- a-HfO2 slab with 6.7 surface OH per nm², tricarbonyl(trimethylenemethane)ruthenium adsorbed on a full inhibitor layer of acetic acid (bound by AcOH + OH* → C2H3O2* + H2O; 6.7 per nm²), 1.19 nm² cell, gas at 10 Pa: transition-state theory on rev-vdW-DF2//r²SCAN+rVV10 (remark: not checked against measurements; one patch of a glass that a learned potential made; with estimated vibrations) log10(θ) at adsorption-desorption equilibrium for the intact molecule, 250 °C, reactions ignored -9.0
- gaseous MgCl(NHMe), name: chloro(methylamido)magnesium: binary-encounter-Bethe (BEB) theory on Hartree-Fock orbitals with an ωB97M-V threshold (remark: not checked against measurements) electron-impact total ionization cross section (TICS) at 70 eV 11.3 Å², electron-impact total ionization cross section (TICS) at 100 eV 10.8 Å², electron-impact total ionization cross section (TICS) at 200 eV 8.33 Å², electron-impact total ionization cross section (TICS) at 500 eV 4.77 Å², electron-impact total ionization cross section (TICS) at 1000 eV 2.86 Å²
- adsorbate-free Mo(110), surface Mo atom (bonded to 10 Mo, and to C and Si of the adsorbate; 0.1 Å above the adsorbate-free surface's top heavy atom) beside reacted SiMe3(NMe2) (split into C4H12NSi (on Mo) and CH3 (on Mo)), coverage 0.89 per nm²: r²SCAN on r²SCAN+rVV10 geometries (remark: other products may be lower) initial-state Bader charge of Mo (no core hole) 0.17 e, QTAIM charge of Mo in the presence of the core hole, including the hole's charge -0.28 e
- low-density amorphous InGaZnO4 (5.24 g/cm³), In atom (bonded to 6 O at 2.09 to 2.38 Å), defect-free, quenched sample 8: HSE06 on r²SCAN geometries (remark: such values missed their lab check, which had only other elements; a learned potential made the glass) ¹¹⁵In NMR quadrupolar coupling parameter C_Q 215 MHz
- supported Mo_2 cluster on 1L PtSe2 (1T polytype), lowest heaped or upright form: r²SCAN+rVV10 shortest Mo-Mo internuclear distance in the cluster 2.04 Å, closest contact with a surface Se atom 2.66 Å, net Bader charge of the cluster 0.69 e, net Hirshfeld spin moment of the cluster 1.4 Bohr magnetons, adhesion energy relative to the free cluster frozen in its supported geometry (positive = bound) 1.74 eV
- gaseous IrBr(CO), name: bromo(carbonyl)iridium: binary-encounter-Bethe (BEB) theory on Hartree-Fock orbitals with an ωB97M-V threshold (remark: not checked against measurements; Hartree-Fock's electronic state may differ from DFT's) electron-impact total ionization cross section (TICS) at 70 eV 12.0 Å², electron-impact total ionization cross section (TICS) at 100 eV 11.7 Å², electron-impact total ionization cross section (TICS) at 200 eV 9.36 Å², electron-impact total ionization cross section (TICS) at 500 eV 5.57 Å², electron-impact total ionization cross section (TICS) at 1000 eV 3.40 Å²
- the gas-phase dissociation InH3(AsH3) → InH2(AsH3) + H: ωB97M-V//ωB97X-D3(BJ) (remark: not checked against measurements) bond dissociation energy at 0 K 3.12 eV
- zinc-blende GaP, lanthanum-on-gallium substitution (LaGa), neutral, 1e20 defects/cm³: HSE06 (partly with r²SCAN force constants) + T-matrix and Boltzmann transport (remark: the same calculation in r2SCAN missed its lab check; from a small supercell, whose images affect the defect strongly) 200 K lattice thermal conductivity 39.2 W/mK, 400 K lattice thermal conductivity 24.7 W/mK, 600 K lattice thermal conductivity 18.7 W/mK
- the reaction SiHCl3* → SiHCl2* + Cl* on Ni(111): rev-vdW-DF2 (remark: it probably has a faster way to split; the saddle is mainly another motion than the bond's breaking) breaking Si-Cl bond distance at the TS 2.10 Å, rigid-slab imaginary frequency at the first-order saddle point, given as a positive number 138 cm^-1, net Bader charge on the adsorbate in the activated complex -0.09 e, ZPE correction to the forward barrier -0.02 eV
- 5-atom Ag nanocluster on adsorbate-free beta-Si3N4(0001), unreacted with the surface: r²SCAN+rVV10 (remark: this method missed its lab check; the surface is metastable, as it has a lower form; the flat form isn't level) energy of the heaped or upright form less the flat-lying form 0.08 eV
- hcp Ru(0001) / 3 atomic planes of O-terminated rutile RuO2(100) / hcp Ru(0001) junction, listed from the bottom up, matched at 12:5:12 surface cells, strained by up to 3%, close-packed rows parallel: DFT-r2SCAN (remark: an idealized interface; a layer is distorted or partly rebuilt; a lower structure may exist) Q_Bader/A of the lower Ru 5.2 e/nm², net sheet charge density of the RuO2 (Bader partitioning) -10.2 e/nm², net Bader charge of the upper Ru normalised to interface area 5.0 e/nm²
- otherwise H-covered Si(001)-2×1, reaction Ge2H6(g) → GeH3* + GeH3* (dissociative adsorption; GeH3 goes to the Si atom and GeH3 to the P atom) at the two atoms of one dimer (bare Si and bare P), 2.36 nm² cell: rev-vdW-DF2//r²SCAN+rVV10 (remark: not checked against measurements) pre-reaction adsorption energy, negative when bound -0.41 eV, overall reaction energy, from the separated reactants to the product -0.79 eV
- one Ti atom on free-standing pristine monolayer 1H-MoS2: rev-vdW-DF2 on r²SCAN+rVV10 geometries (remark: the same calculation in r2SCAN+rVV10 missed its lab check) energy at the top of the pass-through barrier, relative to the atom far from the sheet -0.62 eV
- amorphous oxide with a metal composition of In:Ga:Zn = 1:3:6, O atom (bonded to 3 Zn; 3.63 Å from the defect) at an O vacancy (charge 0; the missing O was bonded to 1 Ga and 3 Zn; nearest metals Zn at 1.4 Å, Zn at 1.6 Å, Zn at 2.0 Å, Ga at 2.5 Å and Zn at 2.9 Å): HSE06 on r²SCAN geometries (remark: such values missed their lab check; a learned potential made the glass) C_Q(¹⁷O) 4.21 MHz
- gaseous Rh(CH2CHCH2)(C2H5)I(CO): ωB97X-D3(BJ) permanent electric dipole moment (μ) 5.71 D
- product complex of the gas-phase reaction Si(CH3)3(NHSi(CH3)3) + Si(NH2)(OSiH3)3 → Si(CH3)3(NHSi(OSiH3)3) + Si(CH3)3(NH2), singlet; second reactant: a molecular model of an amino group on oxide; surface modeled: silicon oxynitride: r²SCAN-D4//ωB97X-D3(BJ) (remark: not checked against measurements) 298 K enthalpy referenced to the isolated reactants -39.4 kJ/mol
- Si-terminated (112) slab of tetragonal MoSi2 with Zn substituted at one Si site 2.5 Å below the surface: RPBE on rescaled rev-vdW-DF2 geometries (remark: the same calculation in rev-vdW-DF2 missed its lab check on pure metals) substitution energy of Zn for Si relative to bulk Zn and bulk Si 1.16 eV, energy of the impurity at this site relative to the same kind of site 4.4 Å deep (negative means more stable here) -0.08 eV
- superlattice of alternating (001) layers of rock-salt MgO and BeO, 1 and 1 cation planes in turn, stress-free, space group P21, pseudocubic axes a ≤ b, single domain at 0 K and fixed strain: DFT (LDA) (remark: not checked against measurements; the rock-salt cell is probably only metastable; r2SCAN+rVV10 misses the rise in permittivity seen in real (Be,Mg)O films) isotropic average of the static dielectric tensor 7.69, static k value (out of plane) 7.57, static k-value in the a direction 7.28, static permittivity ε_b 8.20, ε_c(0) 7.59
- gas-phase reaction Hf(nPr)(OMe)3 → HfH(OMe)3 + propene: r²SCAN-D4//PBE0-D3(BJ) (remark: not checked against measurements) one-step enthalpy of the transition state relative to the reactants at 298 K 129.0 kJ/mol
- bond scission of adsorbed CH2NH that gives CH2N* and H* on iridium (111): r²SCAN+rVV10//rev-vdW-DF2 (remark: the same calculation in rev-vdW-DF2 missed its lab check) energy barrier for the surface reaction from the adsorbed initial state 1.23 eV, energy of the activated complex relative to the reactant in the gas phase -0.95 eV
- Ge-doped, O-deficient polar orthorhombic Pca2_1 ZrO2 with Ge on 6.25% of cation sites and uncompensated vacancies on 1.56% of O sites, stress-free, one quasi-random Zr30Ge2O63 cell, single domain, axis 1 the long one and 3 along the polarization as counted from fluorite: r²SCAN+rVV10 (remark: not checked against measurements) stiffness coefficient C11 330 GPa, stiffness coefficient C22 357 GPa, stiffness coefficient C33 349 GPa, stiffness coefficient C23 117 GPa, stiffness coefficient C13 95 GPa, stiffness coefficient C12 126 GPa
- amorphous Al2O3 with 7.2 OH per nm², Cl atom (in Cl3Hf; bonded to Hf; Cl-Hf 2.42 Å) of the adsorbed product of the step O-H* + HfCl4 → O-HfCl3* + HCl, coverage 0.90 per nm²: r²SCAN ΔSCF on r²SCAN+rVV10 geometries (remark: not checked against measurements; one small patch, and a learned potential made the glass; the surface is metastable, as it has a lower form; the product may have lower forms) Cl 2p3/2 core-electron binding energy shift (ΔCEBE) relative to Cl bound to Hf in an isolated HfCl4 molecule -2.44 eV, ΔBE_initial(Cl 2p3/2) vs. Cl bonded to Hf in HfCl4(g) -1.50 eV, final-state effect on the Cl 2p3/2 core-electron binding energy shift from Cl bonded to Hf in gaseous HfCl4 -0.94 eV
- single gas-phase pair of neutral Li and Ti atoms, lowest electronic state found, spin-unrestricted: scalar-relativistic PBE0 (remark: unlike r2SCAN's) difference between the numbers of majority- and minority-spin electrons at 1.1 Å 1
- Al(C2H5)3 + RhCl(CO)2 → Al(C2H5)3Cl + Rh(CO)2 reaction with all species adsorbed on Al/Rh-terminated RhAl(110): r²SCAN+rVV10//rev-vdW-DF2 (remark: this method puts whole depositions too far uphill) reaction energy relative to isolated adsorbed species, without coadsorbate interactions -0.06 eV